First-principles data

* AlGa5P6 (Cm, monoclinic), +4.5% biaxial strain parallel to (001): MACE-MPA-0 (machine-learned potential) atomic volume 22.0 Å3/atom
* Hg2Cu2N (P4/mmm, tetragonal): DFT (PBE) atomic volume 17.8 Å3/atom